Calculated properties

calcium osmium indium oxide Ca2OsInO6 in P2_1/c, monoclinic, neutral O vacancy (V_O) (next to 1 Ca, 1 In and 1 Os), 40 atoms per supercell by DFT (r2SCAN) (remark: not the ground state) => net μ_spin per cell 12 Bohr magnetons, highest spin magnetic moment among all atomic sites 1.617 Bohr magnetons